First-principles data

HCOOH* dissociation to CHOH* and O* on the Ir(111) surface with 1.9 preadsorbed EtCp ligands per nm², periodic surface cell of 1.61 square nanometres | harmonic transition-state theory on optB88-vdW//rev-vdW-DF2 (remark: the same calculation in rev-vdW-DF2 missed its lab check on clean surfaces' barriers) | decadic logarithm of the forward rate coefficient in s⁻¹ at 200 °C 1.5 | decadic logarithm of the forward rate coefficient in s⁻¹ at 300 °C 3.0 | decadic logarithm of the forward rate coefficient in s⁻¹ at 400 °C 4.1 | 300 °C reverse rate constant per site at unit coverages, log10(k/s⁻¹) 6.8
bare Ge(001)-2×1 surface, reaction SnCl2(g) → SnCl2* (addition to dangling bonds; the Sn atom bridges the two sites) at the two atoms of one dimer (bare Ge and bare Ge), 2.56 nm² simulation cell | rev-vdW-DF2//r²SCAN+rVV10 (remark: not checked against measurements) | energy change on going from the separated reactants to the product -0.80 eV
wurtzite-type AlN(0001) layer contacted on both sides by grounded MoSi2(110) electrodes, 8 cation planes thick, tetragonal MoSi2 strained to fit the film, abrupt single-domain model, polarized from bottom to top, with one N vacancy in the outermost layer at the top interface, one per 75 Å², neutral cell | r²SCAN+rVV10 (remark: not checked against measurements; an electrode reconstructed) | shortest vacancy–N distance after geometry optimization 2.95 Å | shortest vacancy–Mo distance after geometry optimization 2.95 Å | shortest vacancy–Al distance after geometry optimization 1.72 Å
baddeleyite-type HfO2, complex of a Nb-for-Hf substitution and a Sc-for-Hf substitution, ground-state structure at each charge state q | HSE06 (remark: not checked against measurements) | lowest principal value of the force dipole tensor at defect charge q = 0 (positive when it dilates the crystal) -7.0 eV | median of the three elastic dipole tensor eigenvalues for the defect with charge 0 (positive when the crystal tends to expand) -4.6 eV | elastic dipole tensor, max. principal value (q = 0, > 0 for expansion) -3.7 eV
α-quartz GeO2 (#152), complex of a F-for-O substitution and an Y-for-Ge substitution, ground-state structure at each charge state q | HSE06 (remark: the supercell may bias an open shell's anisotropy; not checked against measurements) | slope of defect formation energy vs. (001) biaxial tensile strain, charge state +1, Fermi level at VBM -60 meV/% | rate of change of the formation energy with uniaxial-stress tensile strain along [100], q = +1, Fermi energy at the valence band edge, lowest value over orientations -61 meV/% | strain coefficient of the formation energy (tension positive) for uniaxial loading along [100] with free lateral relaxation, most positive over orientations, charge +1, Fermi level at EV 27 meV/%
a Si vacancy with added 2 H near the interface of nitrided SiO2 on 4H-SiC(11-20), 2.2 Å into the 4H-SiC from interface 1 | HSE06 (remark: one site in one model; the passivant doesn't stay bonded at the defect; the defect moves or rebonds away from this site; its rebonding leaves an atom further out short of a bond; its depth differs with its charge) | net magnetic moment (spin only) in charge state +3 1 μB | max. Hirshfeld spin per atom (C, q = +3) 0.46 μB
Ga1 N1, complex of a Fe-for-Ga substitution and a Mg-for-Ga substitution, charge 0, spin 2, about Cs symmetry, nucleus: Ga with 4 N at 1.94 to 1.97 Å, 3.2 Å from the atom with the most spin, mean of 2 alike | DD-PBE0 on HSE06 geometries | nuclear quadrupole coupling constant (NQCC) of gallium-69 7.89 MHz | local spin population from Voronoi analysis 0.010 electrons
a-InGaZnO (In:Ga:Zn = 2:3:1), In atom (bonded to 5 O at 2.06 to 2.62 Å), non-defective cell, melt-quench realization 3 | r2SCAN (remark: such values missed their lab check, which had only other elements; a learned potential made the glass) | ¹¹⁵In C_Q 520 MHz | ηQ 0.24
magnesium interstitial in amorphous Zn2SiO4, charge q = +2, EF − E_VBM = Eg/2, mean of the per-cell minimum-energy sites | PBEsol on r²SCAN geometries (remark: not checked against measurements; a learned potential made the glass) | E_sol vs. bulk Mg -4.11 eV | solution energy relative to an isolated Mg atom -5.83 eV
Si, complex of Sn on a lattice site and the F interstitial, μ_tot(q = 0) = 1 μB, μ_tot(q = -1) = 0 μB, q = 0 in a metastable atomic configuration | HSE06 + one-dimensional multiphonon theory (remark: one charge is never the lowest (negative U); other routes probably dominate; such values missed their lab check badly, and real capture can be far faster) | direct non-radiative multiphonon capture cross-section for electrons at 300 K, defect initially in charge state 0 2.4e-22 cm² | direct non-radiative multiphonon capture cross-section for electrons at 150 K, defect initially in charge state 0 2.4e-24 cm² | direct non-radiative multiphonon capture cross-section for electrons at 450 K, defect initially in charge state 0 6e-21 cm² | electron capture coefficient Cn at 300 K by direct multiphonon capture, initial charge state 0 5.1e-15 cm³/s | Ea of the electron capture cross section around 300 K, defect initially in charge state 0 0.20 eV
Si2N2O (Cmc21), Cr on Si's site, charge -2, spin 2, about C1 symmetry, nucleus: O with 1 Si at 1.58 Å and 1 Cr at 1.90 Å, 1.9 Å from the atom with the most spin | HSE06 | l = 1 component of the spin population in the atom's PAW sphere 0.017 electrons
Σ27 (115)[1-10] symmetric tilt GB in fcc Cu containing Ru, occupying Cu lattice sites, 3.01 solutes per nm² | LAK + Landauer transport (remark: the same calculation in r2SCAN missed its lab check on pure metals' clean boundaries; may depend on the cell's size; may not be converged) | ΔRA relative to the clean boundary 0.195 fΩ m² | areal resistance 0.320 fΩ m² | average reflection probability R 26.5 % | conductance per area from the Landauer formula 0.8286 ×10¹⁵ S/m²
HCOOH(ads) → CHOH(ads) + O(ads) on Ru(0001) at a C2H5 precoverage of 4.9 nm⁻², periodic surface cell of 1.02 square nanometres | rev-vdW-DF2 (remark: this method missed its lab check on clean surfaces' barriers; the layer rearranges into a higher form than its reference, and a lower one may exist; an adsorbed state may be short-lived; the layer has a lower arrangement that the search missed; the barrier may be too high, as the path starts above the reactants' lowest state; the search may have missed a lower arrangement of the layer) | Ea of the reverse step, with the products adsorbed apart as the reference 1.49 eV
Al1 Ga1 Sb2 (#115), Ge-for-Al substitution, ordered alloy | r²SCAN+rVV10 with HSE06 band edges (remark: this method missed its lab check) | max. stable charge state q 1 e | lower end of the stable charge-state range 0.00 e
InAs (F-43m), Fe on In's site at the intrinsic stacking fault on (111), charge 0, relative to its site in the bulk | HSE06 on r²SCAN geometries (VASP) (remark: not checked against measurements) | E_site at d = 0.4 Å from the fault center (cation-face side, hexagonal layer) -0.014 eV | segregation energy E_seg (negative if favourable) in locally hexagonal stacking, 3.1 Å from the fault centre on the anion-face side -0.014 eV
amorphous TiSi2O6 network, one Xe atom, at one cell's bottleneck, in a ring of 2 Ti, 4 Si and 6 O atoms, centred 1.86 Å from the nearest atom of the undisturbed glass, closest contact Xe to O 2.79 Å | r²SCAN+rVV10 (remark: a learned potential made the glass) | hop length 6.4 Å | largest net host-atom displacement for the hop across the barrier 0.8 Å | saddle-point energy of that single hop relative to its higher-energy endpoint (lower-precision settings) 1.51 eV | Em of that single hop from its lower-energy site (coarser settings) 3.41 eV
a-InGaZnO (In:Ga:Zn = 2:1:3), O atom (bonded to 1 In and 3 Zn; 3.95 Å from the defect) at an O vacancy holding two H (charge 0; as two H on metals; the missing O was bonded to 3 In and 1 Zn; nearest metals In at 2.0 Å, Zn at 2.3 Å, In at 2.5 Å, In at 2.5 Å and Zn at 2.6 Å) | r2SCAN (remark: not checked against measurements; a learned potential made the glass; with the core hole its sign may differ) | initial-state O 1s core-level shift (CLS) from the mean O binding energy in the defect-free film 0.67 eV | initial-state O 1s core-level shift (CLS) from the same atom's binding energy in the pristine structure 0.13 eV
gas-phase silylation reaction MoI4 + SiHCl3 → Mo(SiCl3)I3 + HI | ωB97M-V//ωB97X-D3(BJ) (remark: not checked against measurements) | H(products) − H(reactants) at 298 K 79.1 kJ mol⁻¹ | free enthalpy of reaction ΔrG at 100 °C and 1 bar 85.7 kJ mol⁻¹ | free enthalpy of reaction ΔrG at 200 °C and 1 bar 88.0 kJ mol⁻¹ | free enthalpy of reaction ΔrG at 300 °C and 1 bar 90.3 kJ mol⁻¹ | free enthalpy of reaction ΔrG at 400 °C and 1 bar 92.6 kJ mol⁻¹
α-cristobalite SiO2(101) with 4.9 single silanols per nm², band of the Si-O stretch of OH bonded to Si (mixed with the bend of OH bonded to Si; motion of the slab's own bonds; 5 modes per cell) at the reacting site before the step O-H* + Hf(MeCp)2Me(OMe) → O-Hf(MeCp)Me(OMe)* + MeCpH, 1.6 nm² cell | r²SCAN+rVV10 | mean internuclear distance r of the bonds taking part in the stretch 1.630 Å | Cartesian force constant of the bonded pair projected onto the bond axis 26.4 eV/Å² | assigned motion's contribution to the vibrational band 51 %
amorphous Al2SiO5 network, one Ne atom, at one cell's bottleneck, in a ring of 3 Al, 3 Si and 6 O atoms, centred 1.69 Å from the nearest atom of the undisturbed glass, closest contact Ne to O 2.36 Å, at the transition state | r²SCAN+rVV10 (remark: a learned potential made the glass) | ω_harm of the guest (highest mode, fixed host) 360 cm-1 | 2nd highest harmonic frequency from the guest-only partial Hessian 230 cm-1
amorphous In2O3, In atom (bonded to 5 O; to 6 O without the defect; 3.42 Å from the defect) at interstitial H (charge -1; as a hydroxyl; nearest metals In at 2.5 Å, In at 2.7 Å, In at 2.8 Å, In at 2.9 Å and In at 2.9 Å) | LAK on r²SCAN geometries (remark: such values missed their lab check, which had only other elements; a learned potential made the glass; it may ionize in a larger cell; metals trap two of the electrons, and in HSE06 such forms are almost never as stable as charge +1; includes a lasting rearrangement of the glass; the sign means little, as η is near 1) | ¹¹⁵In C_Q -179 MHz
non-crystalline Ga-Zn oxide of metal composition Ga:Zn = 1:5, O atom (bonded to 1 Ga and 2 Zn; 3.54 Å from the defect) at an O vacancy (charge 0; the missing O was bonded to 4 Zn; nearest metals Zn at 1.6 Å, Zn at 1.7 Å, Zn at 1.9 Å, Zn at 2.4 Å and Zn at 3.1 Å) | r2SCAN (remark: such values missed their lab check; a learned potential made the glass) | C_Q(¹⁷O) 4.53 MHz | ηQ 0.23
gas-phase insertion Si(CH3)3(N(CH3)2) + GeH2 → CH3GeH2Si(CH3)2N(CH3)CH3 | ωB97M-V//ωB97X-D3(BJ) | Eckart transmission coefficient for the highest-energy transition state at 100 °C 1.1 | Eckart transmission coefficient for the highest-energy transition state at 200 °C 1 | Eckart transmission coefficient for the highest-energy transition state at 300 °C 1 | Eckart transmission coefficient for the highest-energy transition state at 400 °C 1
the reaction CH3CH2CH2* → CH3CHCH2* + H* on Al-terminated NiAl(100) | harmonic transition-state theory on optB88-vdW//rev-vdW-DF2 (remark: the same calculation in rev-vdW-DF2 missed its lab check on barriers; the barrier may be too low, as DFT didn't follow the whole path) | decadic logarithm of the forward rate coefficient in s⁻¹ at 200 °C 4.6 | decadic logarithm of the forward rate coefficient in s⁻¹ at 300 °C 6.1 | decadic logarithm of the forward rate coefficient in s⁻¹ at 400 °C 7.2 | 300 °C reverse rate constant per site at unit coverages, log10(k/s⁻¹) 1.7
non-crystalline In-Zn oxide of metal composition In:Zn = 1:3, Zn atom (bonded to 4 O; 3.72 Å from the defect) at an O vacancy with one H 3.7 Å away (charge -1; as H on metal; the missing O was bonded to 4 Zn; the metals nearest to the vacant site are Zn at 1.3 Å, Zn at 1.7 Å, Zn at 1.7 Å, Zn at 2.8 Å and In at 3.3 Å) | LAK on r²SCAN geometries (remark: such values missed their lab check; a learned potential made the glass; it may ionize in a larger cell; metals trap two of the electrons, and in HSE06 such forms are almost never as stable as charge +1; includes a lasting rearrangement of the glass) | C_Q (e²qQ/h) of ⁶⁷Zn -17.7 MHz
perovskite BaZrO3 supercell of 8 formula units with 2 Zr replaced by Ga and 1 O removed, lowest-energy configuration found, zero stress, space group Amm2 | DD-PBE0 on r²SCAN+rVV10 geometries (remark: not checked against measurements; its symmetry isn't settled) | theoretical band gap Eg 4.70 eV
ScBr3 on the Al/Sc-terminated (111) surface of Al3Sc at an initial C2H5 coverage of 5.2 nm⁻², periodic surface cell of 1.16 square nanometres | RPBE//rev-vdW-DF2 (remark: the same calculation in rev-vdW-DF2 missed its lab check on clean surfaces; it binds differently on the clean surface) | shift in adsorption energy vs. the clean surface (positive if weaker) 1.67 eV
fully strained Si0.5Ge0.5 on Si(001), Si atom (bonded to 3 Si at 2.35 to 2.48 Å; 2.1 Å from the defect's centre; 2.4 Å into the Si from the interface) at a Si vacancy (charge 0; 3.4 Å into the Si from the interface) in a stack | PBEsol ΔSCF on HSE06 geometries (remark: atoms' shifts narrowly missed their lab check; one small model of the interface; the frozen core made Si's shifts 12% too large in test molecules; includes this model's interface dipole) | Si 2p core-level shift relative to the mean binding energy inside defect-free Si0.5Ge0.5 -0.13 eV | initial-state part of ΔEB(Si 2p) w.r.t. the mean EB of interior sites in Si0.5Ge0.5 with the defect absent 0.28 eV | final-state contribution to the Si 2p binding-energy shift relative to the mean line inside defect-free Si0.5Ge0.5 -0.41 eV
a-InGaZnO (In:Ga:Zn = 1:3:6), Zn atom (bonded to 4 O; 2.19 Å from the defect) at an O vacancy (charge +2; the missing O was bonded to 1 In and 3 Zn; nearest metals Zn at 2.2 Å, Zn at 2.2 Å, Zn at 2.3 Å, In at 2.4 Å and Zn at 3.0 Å) | r2SCAN (remark: such values missed their lab check; a learned potential made the glass; includes a lasting rearrangement of the glass) | C_Q (e²qQ/h) of ⁶⁷Zn 20.6 MHz | ηQ 0.74
Al3 Ga1 P4 (#215), Cu-for-Ga substitution, ordered alloy | r2SCAN (remark: the spin is unsure) | on-site magnetic moment of Cu in the -1 charge state, integrated over the PAW sphere 0.28 μB
hydroxylated α-Al2O3(0001), with 5.1 terminal OH and 5.1 bridging OH per nm², C atom (in C9H24HfN3; bonded to 3 H and C; one of 3 alike) of the adsorbed product of the step O-H* + Hf(NEtMe)4 → O-Hf(NEtMe)3* + HNEtMe, coverage 0.73 per nm² | PBEsol ΔSCF on r²SCAN+rVV10 geometries (remark: its lab check passed, but had no case like this; the product may have lower forms) | C 1s binding energy (referenced to the vacuum level of the adsorbate-free surface, calibrated to one measured line) 289.64 eV
clean Ag(111) single-crystal surface, ordered monolayer of the thiol C11H25NS (R-SH → RS* + ½ H2, R = 11-aminoundecyl), coverage 5.56 molecules nm⁻², 2 per surface cell | optB88-vdW on rev-vdW-DF2 geometries (remark: not checked against measurements; without the metal adatoms that real thiolates bind) | average reaction energy per adsorbate (uncoated surface and gas as reference, negative = favourable) -2.05 eV